Calculated properties

Formula & System & Theory & Remark & Energy of the vertical +1 → 0 charge transition level measured from the valence band edge of amorphous InGa$_3$Zn$_2$O$_8$ [eV] & Lattice relaxation energy following the vertical +1 → 0 transition [eV] & Configuration coordinate displacement ΔQ for the +1/0 transition [amu^½ Å] \\
\hline
extra O atom at an interstitial site near the amorphous HfO$_2$/amorphous InGa$_3$Zn$_2$O$_8$ interface & 6.3 Å into the amorphous InGa3Zn2O8 from interface 1, bonded to 1 Ga + 1 O at charge +1, bonded to 1 Ga + 1 In + 2 Zn at charge -2 & HSE06 & one site in one model; this method missed its lab check; includes rebonding & 3.40 & 2.12 & 11.8 \\